Within PET-OMat-S (machine-learned potential), tetragonal Mo2FeGaN (No. 123) (keeping the Cr2FeGaN lattice) is found to have a bulk modulus B_0 of 420 GPa.
monoclinic C10H10Br6IN2P (No. 12) (at a pressure of 3 GPa) was studied in HSE06+D3, where its cell parameter a equals 13.20 Å, its lattice parameter b equals 6.598 Å, its c-axis length equals 9.634 Å, its ρ equals 3.176 g/cm3, its mean nearest-neighbour distance equals 1.424 Å and its shortest center-to-vertex distance in the Br coordination polyhedron equals 2.307 Å.